Simulation summary

| crystal | space group | method | alloy formation enthalpy from the Pmn21 parent compounds FeNiB2 and FePdB2 [meV/atom] |
|---|---|---|---|
| monoclinic Fe4Ni3PdB8 | Cm, no. 8 | PBE | 19.23 |